DFT results

At the r²SCAN+rVV10 level, the band of the rock of CH3 bonded to Si (mixed with the antisymmetric Si-C stretch of CH3 bonded to Si; the 3rd highest in wavenumber of 3 such; 2 modes per cell) at the reacting site before the step O-SiMe3* + SiCl4 → O-SiCl3* + SiMe3Cl (earlier: SiMe3(NMe2) binds at O-H and loses NMe2 as HNMe2) on hydroxylated α-cristobalite SiO<sub>2</sub>(101) (single silanols, 4.9 OH/nm²) (cell area 1.6 nm²) (remark: such values missed their lab check in r2SCAN+rVV10; less sure, as it couples to atoms that were held) shows an intensity-weighted ⟨ν̃_harm⟩ of 666 cm-1 and a harmonic frequency with H replaced by D of 502 cm-1.
According to r²SCAN+rVV10, the band of the antisymmetric N-H stretch of weakly hydrogen-bonded NH2 bonded to Si (5 modes per cell) at the reacting site before the step N-MoF5* + N2H4 → N-MoF4(NHNH2)* + HF (earlier: MoF6 binds at N-H and loses F as HF; one surface proton had also moved) on β-Si3N4(0001) with 6.0 NH2 and 6.0 NH per nm² (1.5 nm² cell) (remark: such values missed their lab check in r2SCAN+rVV10) has an intensity-weighted ⟨ν̃_harm⟩ of 3608 cm-1 and a harmonic frequency with H replaced by D of 2658 cm-1.
At the PBEsol level, the band of the bend of IrH bonded to 9 Ir (the higher in wavenumber of 2 such; one mode per cell) at the reacting site after the step H2 → H* + H* (H2 dissociates at a bond to H) on Ir(111) (clean) (cell area 1.0 nm²) (remark: such values missed their lab check in r2SCAN+rVV10; the product may have lower forms) shows a vibrational frequency in the harmonic approximation of 421 cm-1.
According to r²SCAN+rVV10, the band of the bend of OH bonded to Ga and In (the higher in wavenumber of 2 such; one mode per cell) at the reacting site after the step O-H* + TiCl4 → O-TiCl3* + HCl on amorphous InGaZnO<sub>4</sub> slab bearing 6.9 OH per square nanometer of surface (cell area 1.2 nm²) (remark: such values missed their lab check in r2SCAN+rVV10; one small patch, and a learned potential made the glass; the product may have lower forms) has a vibrational frequency in the harmonic approximation of 1035 cm-1 and a harmonic frequency with H replaced by D of 769 cm-1.
According to r²SCAN+rVV10, the band of the bend of SiH bonded to three Si (10 modes per cell) at the reacting site before the step Si-H* + Hf(MeCp)2Me(OMe) → Si-Hf(MeCp)2(OMe)* + CH4 on H-passivated Si(100)-2×1 surface made up of H–Si–Si–H dimers (cell area 1.2 nm²) has an intensity-weighted ⟨ν̃_harm⟩ of 618 cm-1 and a harmonic frequency with H replaced by D of 456 cm-1.
According to rev-vdW-DF2, the band of the O-H stretch of OH bonded to Hf (one mode per cell) at the reacting site before the step O-H* + SiCl4 → O-SiCl3* + HCl on hydroxylated monoclinic HfO<sub>2</sub>(-111) with terminal and bridging OH densities of 2.3 and 2.3 nm⁻² respectively (cell area 1.3 nm²) (remark: such values missed their lab check in r2SCAN+rVV10) has a vibrational frequency in the harmonic approximation of 3684 cm-1.
According to PBEsol, the band of the antisymmetric C-H stretch of CH3 bonded to Si (2 modes per cell) at the reacting site after the step SiHMe3 → SiMe3* + H* on Mo(110) (clean) (cell area 1.1 nm²) (remark: such values missed their lab check in r2SCAN+rVV10; the product may have lower forms) has an intensity-weighted ⟨ν̃_harm⟩ of 3035 cm-1.
According to r²SCAN+rVV10, the band of the wag of CH2 bonded to C and two Ru (the lower in wavenumber of 2 such; one mode per cell) at the reacting site after the step Et* → CH2=CH2* + H* (earlier: Et is adsorbed alone) on Ru(0001) (clean) (cell area 1.0 nm²) (remark: such values missed their lab check in r2SCAN+rVV10; the product may have lower forms) has a vibrational frequency in the harmonic approximation of 1052 cm-1 and a harmonic frequency with H replaced by D of 759 cm-1.
At the HSE06 at r²SCAN's lattice level, the F<sub>O</sub>–Y<sub>Hf</sub> pair in hafnon (HfSiO<sub>4</sub>) (charge 0, Cs symmetry, local vibrational mode: the only one, mainly a stretch of Si-F, in a phonon gap) (remark: its lab check passed, but had no case like this) shows a vibrational frequency in the harmonic approximation of 760 cm-1.
According to HSE06 at r²SCAN's lattice, the Zr<sub>Y</sub>–O<sub>i</sub> pair in C-type Y<sub>2</sub>O<sub>3</sub> (charge +1, C1 symmetry, local vibrational mode: the only one, mainly a stretch of O-O) (remark: its lab check passed, but had no case like this) has a vibrational frequency in the harmonic approximation of 1003 cm-1.
According to PBEsol at r²SCAN's lattice, the point defect P<sub>O</sub> in zinc oxide (ZnO) (charge 0, Cs symmetry, local vibrational mode: the 3rd highest of 3, in a phonon gap) (remark: its lab check passed, but had no case like this; may depend on the cell's size and k-points) has a vibrational frequency in the harmonic approximation of 327 cm-1.
At the RPBE at r²SCAN's lattice level, the Fe<sub>Ga</sub>–Be<sub>i</sub> pair in gallium nitride (GaN) (charge +1, Cs symmetry, local vibrational mode: the 2nd highest of 7) (remark: may lie within the host's longitudinal optical band) shows a vibrational frequency in the harmonic approximation of 779 cm-1.
At the r²SCAN level, the C<sub>Al</sub>–Ca<sub>Al</sub> pair in sapphire (Al<sub>2</sub>O<sub>3</sub>) (charge -3, C1 symmetry, local vibrational mode: the only one found about its light atoms) (remark: its lab check passed, but had no case like this) shows a vibrational frequency in the harmonic approximation of 1070 cm-1, a harmonic LVM frequency (defect carbon as ¹³C instead of ¹²C) of 1047 cm-1 and an ω<sub>harm</sub> (¹⁶O→¹⁸O, one O at 1.41 Å from defect C) of 1050 cm-1.
At the r²SCAN level, S on C's site next to interstitial H in C (Fd-3m) (charge -1, Cs symmetry, local vibrational mode: the highest of 3, mainly a stretch of S-H) shows a vibrational frequency in the harmonic approximation of 3116 cm-1, a wavenumber ν̃ in the harmonic approximation for ²H on the defect's H site of 2229 cm-1 and a harmonic wavenumber ω for ³⁴S labelling of a single ³²S site at a distance of 1.28 Å from the defect H atom of 3114 cm-1.
According to rev-vdW-DF2, the band of the C-H stretch of CH3 bonded to N (the lower in wavenumber of 2 such; 2 modes per cell) at the reacting site before the step NMe2* + H* → HNMe2 (earlier: HNMe2 dissociates at a bond to H) on Rh(111) (clean) (cell area 1.0 nm²) (remark: such values missed their lab check in r2SCAN+rVV10) has an intensity-weighted ⟨ν̃_harm⟩ of 2762 cm-1.
At the r²SCAN+rVV10 level, the band of the bend of SiH bonded to three C (10 modes per cell) at the reacting site before the step Si-H* + Hf(NMe2)4 → Si-Hf(NMe2)3* + HNMe2 on 4H-SiC(0001) surface with each topmost Si atom terminated by one H (cell area 1.0 nm²) shows an intensity-weighted ⟨ν̃_harm⟩ of 783 cm-1 and a harmonic frequency with H replaced by D of 582 cm-1.